| Compound | Case | Method | Remark | Reaction energy ΔE for taking up the ligand [eV] |
|---|---|---|---|---|
| fluorinated monoclinic ZrO2(-111), with 18.0 F per nm² | reaction Zr(OCH3)3* + F* + CH3OH(g) → Zr(OCH3)4* + HF(g) at a top Zr atom (originally bonded to 6 F; already out on the surface, 6.4 Å from its lattice site), in a rebuilt form of the surface, 1.33 nm² cell | r2SCAN+rVV10 | not checked against measurements; includes a rearrangement of the surface; the surface has many rebuilt forms, and lower ones may exist; the surface is metastable, as it has a lower form | 0.35 |